| crystal | symmetry | case | theory | remark | result |
|---|---|---|---|---|---|
| ScGaN2 | C2/m, monoclinic | biaxially strained by +3% in the (001) plane, cell otherwise fixed | DFT (PBE) | - | mean distance to the nearest neighbour 2.188 Å; shortest distance from Sc to its first shell of neighbours 2.179 Å; longest distance from Sc to its first shell of neighbours 2.330 Å |
| Au4N3Br2Cl | C2, monoclinic | - | DFT (r2SCAN) | doubtful | mean distance to the nearest neighbour 2.157 Å; shortest distance from N to its first shell of neighbours 2.000 Å |
| AgLi3H8N4 | I-4, tetragonal | lattice parameters set to NaLi3H8N4 values | DFT (PBEsol) | - | mean distance to the nearest neighbour 1.313 Å; mean distance from the Ag site to its 14 nearest neighbours 2.606 Å |
| TiCrN2 | P-3m1, trigonal | biaxially strained by +1% in the (0001) plane, cell otherwise fixed | DFT (PBEsol) | - | mean distance to the nearest neighbour 2.071 Å; shortest distance from Ti to its first shell of neighbours 2.094 Å; longest distance from Ti to its first shell of neighbours 2.116 Å |
| WTaS3Se | P3m1, trigonal | lattice parameters set to WReS3Se values | PBE+D3(BJ) | - | mean distance to the nearest neighbour 2.447 Å; mean distance from the Ta site to its 6 nearest neighbours 2.446 Å |
| Sn2GeTe3S2Se | P3m1, trigonal | lattice parameters set to Sn2PtTe3S2Se values | PBE+D3(BJ) | - | mean distance to the nearest neighbour 2.764 Å; mean distance from the Ge site to its 6 nearest neighbours 2.712 Å |
| CCoTS (Cu2CoSnS4) | Fmm2, orthorhombic | biaxially strained by +2% in the (001) plane, cell otherwise fixed | DFT (PBEsol) | - | mean distance to the nearest neighbour 2.282 Å; shortest distance from Cu to its first shell of neighbours 2.287 Å; longest distance from Cu to its first shell of neighbours 2.297 Å |
| BaZrAl8 | C2/m, monoclinic | +3.6% uniaxial deformation along [010], cell otherwise fixed | DFT (r2SCAN) | - | mean distance to the nearest neighbour 2.724 Å; shortest distance from Al to its first shell of neighbours 2.601 Å; longest distance from Al to its first shell of neighbours 3.313 Å |